- Cu2ZnSnS4 (space group #82), +1.6% (110) biaxial strain: HSE calculated energy band gap 1.43 eV
- MgCd2ZnSe4 (space group P1): LC-ωPBE calculated energy band gap 6.74 eV